First-principles data

Sr2TiHfO6 in P4/mmm by PBE (remark: doubtful: it includes the strain energy of another functional's geometry) -> formation energy -3.17 eV/atom